Formula; Space group; System; Method; Remark; σp(T = 300 K) for direct multiphonon capture of a hole at a defect of charge -1 [cm²]
rutile tin(IV) oxide; P42/mnm, tetragonal; point defect Y_Sn, total magnetic moment 1 μB for q = 0 and 0 μB for q = -1; DD-r2SCAN + one-dimensional multiphonon theory with HSE06 coupling; "from an extrapolated curve; near or past the s-wave limit, so it only shows fast capture; such values missed their lab check badly, and real capture can be far faster"; 1.9e-12